Calculated properties

Crystal  Case  Theory  Remark  ν̃_harm [cm^-1]
H-passivated Si(001)-2×1  band of the rock of SiH2 bonded to two Si (the lower in wavenumber of 2 such; one mode per cell) at the reacting site before the step H* + H* → H2(g) (with both atoms from the first of two neighbouring top atoms that aren't dimerised (SiH-H and SiH-H); each site atom also has an outer H), in-plane cell area of 2.4 nm²  rev-vdW-DF2  less sure, as it couples to atoms that were held  368